Crystal	Symmetry	Case	Method	Result
Ge2NbSi2Ti3	Pmmm	+2% uniaxial strain along [001]	LDA	density of states N(E) averaged over approximately E_F ± 0.2 eV 0.634 states/eV per atom; E(ε) − E(0) 2.451 meV atom⁻¹; longitudinal stress in uniaxial tension (+) or compression (−) 2.457 GPa
AsClHg2	R3m	-	PBE+D3(BJ)	density of states N(E) averaged over approximately E_F ± 0.2 eV 0.166 states/eV per atom
Nb	Im-3m	-	PBEsol	density of states N(E) averaged over approximately E_F ± 0.2 eV 1.478 states/eV per atom; mean Fermi velocity ⟨v_F⟩ 5.749 10⁵ m/s
Sb2TiScO6	I4/m	at 12 GPa	LDA	density of states N(E) averaged over approximately E_F ± 0.2 eV 0.305 states/eV per atom
CoCu2Ni2	R3m	-1.5% biaxial strain in the (0001) plane	r2SCAN	density of states N(E) averaged over approximately E_F ± 0.2 eV 0.773 states/eV per atom; spin polarization near the Fermi level -58.69 %; largest on-site spin moment 1.978 μ_B; E(ε) − E(0) 7.002 meV atom⁻¹; mean in-plane stress σ_∥ (positive = tensile) -7.078 GPa
CNNbTa	P3m1	-	MS2	density of states N(E) averaged over approximately E_F ± 0.2 eV 0.404 states/eV per atom; mean Fermi velocity ⟨v_F⟩ 4.559 10⁵ m/s
B2LuRu3	P6/mmm	+3% biaxial strain in the (0001) plane	PBEsol	density of states N(E) averaged over approximately E_F ± 0.2 eV 0.655 states/eV per atom; E(ε) − E(0) 30.25 meV atom⁻¹; mean in-plane stress σ_∥ (positive = tensile) 12.58 GPa
BiNaNbO6Sr	F-43m	on the lattice of NaBaNbBiO6	revPBE	density of states N(E) averaged over approximately E_F ± 0.2 eV 0.178 states/eV per atom